Simulation summary

According to DFT-r2SCAN, Au3InSnBi (R3) has a V/N of 23.4 Å^3/atom.

At the HSEsol level, trigonal Co2Zn2Ge (No. 164) shows a V/N of 12.9 Å^3/atom.